trigonal SrCmIO6 (P-31c, No. 163) by r2SCAN => quadrupole coupling size (I) 13.9 MHz, highest NQR line (I) 4.17 MHz, field gradient Vzz (O) 13.9 ×10²¹ V/m², field gradient's asymmetry (O) 0.11, quadrupole coupling size (O) 8.59 MHz, highest NQR line (O) 2.57 MHz
triclinic FeCr2V3P6O24 (P1, No. 1) by r2SCAN+U => nearest neighbours (P–O) 1.50 Å, nearest neighbours (Fe–O) 1.90 Å, nearest neighbours (V–O) 1.91 Å, nearest neighbours (Cr–O) 2.03 Å
hexagonal AlCuNiZr (P63mc, No. 186) by r2SCAN => resistivity times mean free path along worst axis 36.1 ×10⁻¹⁶ Ω m², spin polarisation of current 27 %
triclinic PtSi3P2 (P1, No. 1) by r2SCAN => elastic constant (C44) 92.3 GPa, elastic constant (C55) 124 GPa, elastic constant (C66) 112 GPa, elastic constant (C14) 11.8 GPa, elastic constant (C15) 2.4 GPa, elastic constant (C16) -12.0 GPa